- TaSi₂ thermal ALD (substrate: Si-terminated TaSi₂(10-12), first pulse: Ta(N(CH₃)₂)5, second pulse: SiH₂I₂), doses: 10 Pa for 2 s then 100 Pa for 10 s, with 5 s purges: a mean-field microkinetic model on rev-vdW-DF2 (worse than guessing on published processes) (remark: this model missed its lab check; the model has no sink for the precursor's carbon, so any that stays limits growth; saturation is unsure, as dense layers rebuild the surface; no growth of TaSi2, with solid Si3N4 favoured; that may be false, as this functional puts deposition too far uphill) net Si growth per cycle at 100 °C 0.00 atoms/nm², net Ta growth per cycle at 100 °C 0.00 atoms/nm², net Si growth per cycle at 200 °C 0.00 atoms/nm², net Ta growth per cycle at 200 °C 0.00 atoms/nm², net Si growth per cycle at 300 °C 0.00 atoms/nm², net Ta growth per cycle at 300 °C 0.00 atoms/nm²
- AB-type thermal ALD process (A = Ti(CH₃CH(CH₃)O)4, B = SiH₂I₂) for TiSi₂ on Si-terminated TiSi₂(111) in the C54 structure, doses: 10 Pa for 2 s then 100 Pa for 10 s, with 5 s purges: a mean-field microkinetic model on RPBE//rev-vdW-DF2 (worse than guessing on published processes) (remark: this model missed its lab check; the model has no sink for the precursor's carbon, so any that stays limits growth; saturation is unsure, as dense layers rebuild the surface; no growth of TiSi2; that may be false, as this functional puts deposition too far uphill) net Si growth per cycle at 100 °C 0.00 atoms/nm², net Ti growth per cycle at 100 °C 0.00 atoms/nm², net Si growth per cycle at 200 °C 0.00 atoms/nm², net Ti growth per cycle at 200 °C 0.00 atoms/nm²
- thermal ABC-type ALD of WSi₂ (A = W(C₆H₆)₂, B = SiH₄, C = H₂) on Si-terminated tetragonal WSi₂(112), doses: 10 Pa for 2 s then 100 Pa for 10 s then 100 Pa for 10 s, with 5 s purges: a mean-field microkinetic model on r2SCAN+rVV10//rev-vdW-DF2 (worse than guessing on published processes) (remark: this model missed its lab check; the model has no sink for the precursor's carbon, so any that stays limits growth; saturation is unsure, as dense layers rebuild the surface; no growth of WSi2, with solid SiC favoured; that may be false, as this functional puts deposition too far uphill) net Si growth per cycle at 300 °C 0.00 atoms/nm², net W growth per cycle at 300 °C 0.00 atoms/nm², net Si growth per cycle at 400 °C 0.049 atoms/nm², net W growth per cycle at 400 °C 0.024 atoms/nm²